First-principles data

The (100) face of CoNi2Si6 (Immm, orthorhombic) (3.8 Å thin film) was studied in LDA, where its work function φ equals 4.91 eV.